{"compound": "rhodium silicide", "space_group": "Pnma", "system": "V_Si–I complex", "method": "RPBE on rescaled r2SCAN geometries", "remark": "not checked against measurements; the lowest interstitial has a host atom off its site, which may take a high barrier to reach; the small cell strains the interstitial, raising its energy", "log₁₀ c_v for 50% I trapping at 100 °C (c_v in vacancies per host atom)": -65.9, "log₁₀ c_v for 50% I trapping at 400 °C (c_v in vacancies per host atom)": -36.4, "log₁₀ c_v for 50% I trapping at 800 °C (c_v in vacancies per host atom)": -22.7}